First-principles data

- near-interface arsenic dangling bond (backed by two gallium atoms and one aluminum atom) in a stack of Al2O3 on arsenic-terminated GaAs(001), 1.0 Å into the GaAs from interface 2, the lower As-terminated (001) face of GaAs against Al2O3, total charge +1, reaction: As-H + H on an anion → bare As + H2: r2SCAN (remark: one path at one site in one model; the bonds that change differ from those named; an end point may not be fully relaxed; more than one step, with one saddle converged; the path dips below its start; the reactants have a lower arrangement; a lower spin state wasn't relaxed; only H's modes are counted, with one too many at the saddle; not checked against measurements) zero-point energy correction to the forward activation energy, with hydrogen -0.120 eV, ZPE correction to the forward barrier (D) -0.085 eV, change in reverse barrier height due to zero-point energy, H case -0.038 eV, zero-point contribution to the barrier of the back reaction with deuterium -0.027 eV, ΔZPE of reaction for H -0.082 eV, change in reaction energy due to zero-point energy, deuterated -0.058 eV
- H atom transfer from adsorbed C2H4 to the Si-terminated CoSi2(111) surface, leaving CH2CH*: harmonic transition-state theory on optB88-vdW//rev-vdW-DF2 (remark: the same calculation in rev-vdW-DF2 missed its lab check on barriers) log₁₀ of the forward rate constant kf (s⁻¹) at 200 °C 4.2, log₁₀ of the forward rate constant kf (s⁻¹) at 300 °C 5.7, log₁₀ of the forward rate constant kf (s⁻¹) at 400 °C 6.8, log10 of the reverse rate constant in s⁻¹ at 300 °C, per site at unit coverages 3.3, common logarithm of the reaction probability per molecule striking the surface from the gas at 300 °C -6.2
- Ta solute at the coincidence interface between Ru(0001) and Ti(0001), one solute atom per 1.01 nm², matched at 16:13 surface cells, rotated by 13.9°, Ti strained by 2.2% and 2.2%: PBEsol (remark: not checked against measurements; an idealized interface, with no sites tried inside the Ti) segregation energy at the most stable site, relative to a substitutional site in bulk Ru (negative = favorable segregation) -0.27 eV
- Ti-site-substituted TiO2 of α-PbO2 type containing 2 Sn per 8-formula-unit cell, one quasi-random cell, stress-free: LDA (remark: the same calculation in r2SCAN+rVV10 missed its lab check; these methods wrongly put other TiO2 phases below rutile; the α-PbO2-type cell's phonons weren't tested) relative phase energy E − E(rutile) -42.0 meV per formula unit